{"compound": "GaN(0001) with Cl at three quarters of a monolayer relative to the top Ga layer", "system": "top Ga atom (originally bonded to 3 N and 2 Cl) carrying 2 I (the surface has 2 Cl fewer), 1.05 nm² cell", "method": "r2SCAN+rVV10", "remark": "a state may be metastable; the polar slab has an unscreened field", "QTAIM charge of the Ga atom [e]": 1.32, "sum of the Bader charges of the ligands [e]": -0.65, "displacement of the Ga atom away from the surface [Å]": 2.89, "shortest gallium–surface bond length [Å]": 2.26, "no. of Ga-surface bonds left": 2}
{"compound": "fivefold site on the (01-12) surface of GaF3", "system": "top Ga atom (originally bonded to 5 F) carrying 3 Br (the surface has 3 F fewer), 2.01 nm² cell", "method": "r2SCAN+rVV10", "remark": "a state may be metastable", "QTAIM charge of the Ga atom [e]": 1.69, "sum of the Bader charges of the ligands [e]": -1.29, "displacement of the Ga atom away from the surface [Å]": 2.45, "shortest gallium–surface bond length [Å]": 1.87, "no. of Ga-surface bonds left": 2}